Calculated properties

O interstitial near the amorphous La2O3/amorphous SiO2 interface, 1.8 Å into the amorphous La2O3 from interface 1, bonded to 4 La at charge +2, bonded to 4 La at charge -2 | HISS (remark: one site in one model; a metastable level in HSE06; includes a wider rearrangement of the stack; the defect moves or rebonds away from this site; not converged with the cell's size; the same calculation in HSE06 missed its lab check) | 0/-1 trap level above the valence band edge of amorphous La2O3 3.00 eV | -1/-2 trap level above the valence band edge of amorphous La2O3 1.54 eV
oxygen vacancy near the a-La2O3/a-HfO2 interface, 0.4 Å into the amorphous HfO2 from interface 2, at a site bonded to 3 Hf + 1 La | HISS (remark: one site in one model; the glass itself may hold the carrier; not converged with the cell's size; the same calculation in HSE06 missed its lab check) | -1/-2 trap level above the valence band edge of amorphous La2O3 4.93 eV